DFT results

- the reaction Ti(N(CH3)2)3* → Ti(N(CH3)2)2* + N(CH3)2* on Si-terminated C54-TiSi2(111): harmonic transition-state theory on RPBE//rev-vdW-DF2 (remark: no saddle, as the path falls straight to the products) log₁₀ of the forward rate constant kf (s⁻¹) at 200 °C 8.8, log₁₀ of the forward rate constant kf (s⁻¹) at 300 °C 9.5, log₁₀ of the forward rate constant kf (s⁻¹) at 400 °C 9.9, log10 of the reverse rate constant in s⁻¹ at 300 °C, per site at unit coverages 6.5
- e + GeCl₂(OH)₂ → Cl + GeCl(OH)₂+ + 2e (dissociative ionization, gas phase): B2GP-PLYP-D3(BJ)//ωB97X-D3(BJ) (remark: not checked against measurements) thermochemical onset at 0 K 11.90 eV
- the reaction CH2C(CH)CH2* → CH2C(CH)CH* + H* on Ru/Si-terminated CsCl-type RuSi(110): optB88-vdW//rev-vdW-DF2 (remark: not checked against measurements) reaction energy at infinite separation of the adsorbed species 0.64 eV
- Mo in Im-3m, free-standing 1.1 nm thick (100) film, 7 atomic layers, with 10.1 N atoms/nm² adsorbed in an ordered layer on the top face, 300 K, current along [011]: PBEsol on rescaled r²SCAN geometries (remark: not checked against measurements; for the clean film: functionals differ widely on its moments) ballistic conductance normalised by that of the bare film for the same transport direction 0.764
- single Nb atom on unsupported graphene with a six-carbon pore, one hexagon in size, whose 6 pore-edge atoms are substituted by N: r²SCAN+rVV10 (remark: not checked against measurements; the atom falls into the opening, which then holds it; leaving the opening costs more) activation energy for penetration of the sheet from the site where it lands 0.00 eV
- TaP in I41md, free-standing 1.16 nm thick (100) film, 7 atomic layers, 300 K, current along [001]: RPBE on rescaled r²SCAN geometries (remark: not checked against measurements) ballistic conductance per width G/W at -0.2 eV relative to the Fermi level 2.89 G₀/nm, ballistic conductance per width G/W at -0.1 eV relative to the Fermi level 2.50 G₀/nm, ballistic conductance per width G/W at +0.1 eV relative to the Fermi level 1.80 G₀/nm, ballistic conductance per width G/W at +0.2 eV relative to the Fermi level 2.19 G₀/nm
- rock salt AlN with Y on 4.17% of the cation sites, stress-free, one quasi-random Al46Y2N48 cell: DFT-PBEsol (remark: the same calculation in r2SCAN+rVV10 missed its lab check) energy referenced to the wurtzite polymorph 232.9 meV per formula unit
- gaseous Mo(NtBu)2(NMe2)2⁺, doublet, cation of: bis(tert-butylimido)bis(dimethylamido)molybdenum: ωB97X-D3(BJ) q_Hirshfeld(Mo) 0.76 e, Hirshfeld charge on each tert-butylimido ligand -0.09 e, q_min (Hirshfeld, one NMe2 ligand) 0.06 e, maximum Hirshfeld group charge q(NMe2) of an individual dimethylamido ligand 0.37 e, Hirshfeld spin density on Mo -0.11, lowest Hirshfeld spin population on one tert-butylimido ligand 0.01
- hydroxylated monoclinic HfO2(-111), with 2.3 terminal OH and 2.3 bridging OH per nm², reaction O-H* + Ti(OiPr)4 → O-Ti(OiPr)3* + iPrOH (first ligand exchange), 1.31 nm² cell: HSE06-D3(BJ)//r²SCAN+rVV10 (remark: r2SCAN+rVV10 missed its lab check on barriers; includes a rearrangement after desorption) overall reaction barrier, maximum energy rise from any state to a subsequent state, including product desorption 0.76 eV
- gas-phase negative ion formation via e⁻ + TeF₄ → TeF₃⁻ + F: PBE0-D3(BJ)//ωB97X-D3(BJ) (remark: not checked against measurements) thermochemical onset at 0 K 1.30 eV
- an isolated pair of neutral Mo and Pd atoms, lowest electronic state found, classical scattering by the repulsive part of the potential, by centre-of-mass energy: scalar-relativistic LDA (remark: not checked against measurements) σm at 100 eV 4.55 Å², σm at 300 eV 3.03 Å², σm at 1000 eV 1.79 Å², σm at 3000 eV 0.966 Å²
- bare Cu(111) surface, surface Cu atom (bonded to 9 Cu, and to Cl of the adsorbate; level with the adsorbate-free surface's top heavy atom; one of 4 alike) beside reacted SiMeCl3 (split into CH3Cl2Si (on Cu) and Cl (on Cu)), coverage 1.14 per nm²: PBEsol ΔSCF on r²SCAN+rVV10 geometries (remark: its lab check passed, but had no case like this; other products may be lower) Fermi-referenced Cu 2p3/2 XPS binding energy calibrated to a single measured peak 932.60 eV, Cu 2p3/2 chemical shift referenced to the substrate's own Cu 2p3/2 line -0.21 eV